Simulation summary

aqueous oxidation of the Si-C bond of Si(OH)3-CH2SiH3 (a cluster model of SiC or SiCO) by peracetic acid, with 3 extra water molecules treated explicitly, 1 mol L⁻¹ etchant, oxidation via a multistep mechanism by ωB97M-V/C-PCM//B3LYP-D4 (remark: this method missed its lab check; probably too high, as this functional overestimates saddles with a long O-O bond) => Gibbs energy of the second transition state relative to the separated reactants (C-O forms, Si-C breaks, O-O breaks and 3 H transfers, 25 °C) 165.5 kJ/mol
the aqueous oxidation of the In-N bond of In(OH)2(H2O)-NH2 (a cluster model of InN) by Br2, 3 further explicit waters, etchant at 1 mol/L, multistep oxidation by ωB97M-V/C-PCM//B3LYP-D4 (remark: this method missed its lab check; no saddle was found, so a constrained structure stands in for it; in ωB97M-V/SMD it lies below a neighboring minimum, so is no barrier from that side; includes the metal's uptake of water; the metal may hold too few waters) => free energy of the second transition state (Br–Br bond breaking) with respect to the isolated reactants at 25 °C -18.7 kJ/mol
the aqueous cleavage of the Si-Ge bond of SiH3-GeH3 (a cluster model of SiGe) by HF2⁻, 3 further explicit waters, etchant at 1 mol/L, associative path by DLPNO-CCSD(T)/CBS//B3LYP-D4 plus ωB97M-V/SMD solvation (remark: this method missed its lab check; no saddle was found, so a constrained structure stands in for it) => Gibbs energy of the Si–Ge cleavage transition state (TS2) at 25 °C measured from the reactants at infinite separation 71.0 kJ/mol
aqueous-phase scission of the silicon–tin bond in SiH₃-SnH₃ (a molecular model for SiGeSn) by the F⁻ ion, 3 extra explicit H2O, [etchant] = 1 M, associative pathway by DLPNO-CCSD(T)/CBS//B3LYP-D4 plus ωB97M-V/SMD solvation (remark: this method missed its lab check; no saddle was found, so a constrained structure stands in for it) => Gibbs energy of the Si–Sn cleavage transition state (TS2) at 25 °C measured from the reactants at infinite separation 34.4 kJ/mol, TS3 free energy referenced to the free reactants (Si-O bond making, 25 °C) 32.3 kJ/mol